{"compound": "Au_4/Si(100)-p(2×2), clean, asymmetric dimers", "system": "lowest form found, unreacted with the surface", "method": "rev-vdW-DF2", "remark": "the same calculation in r2SCAN+rVV10 missed its lab check; may include a change of the surface itself; rests on an intact structure that is metastable against reacting with the surface", "Eb/n relative to isolated adatoms (positive = attractive) [eV]": 0.03, "ΔE for detaching one adatom to infinite separation on the surface [eV]": 0.17}
{"compound": "Al_3 adsorbed on NH-for-N substituted TiN(111) (the next N layer fully replaced by NH)", "system": "lowest form found, unreacted with the surface", "method": "GGA-PBEsol", "remark": "the same calculation in r2SCAN+rVV10 missed its lab check; an idealized termination", "Eb/n relative to isolated adatoms (positive = attractive) [eV]": -0.23, "ΔE for detaching one adatom to infinite separation on the surface [eV]": -0.44, "excess energy per atom relative to the bulk metal [eV]": 0.27, "energy released per atom on forming the adsorbed cluster from free gas-phase atoms (positive if exothermic) [eV]": 3.54}